{"formula": "gaseous HfCl4(NHMe2)", "case": "name: tetrachloro(dimethylamine)hafnium", "xc": "ωB97X-D3(BJ)", "largest angle subtended at Hf by Cl and N [°]": 179}